First-principles data

crystal, functional, highest stable charge [e], lowest stable charge [e]
lead atom replacing gallium in a free-standing GaSe monolayer, HSE06 hybrid DFT, 1, -1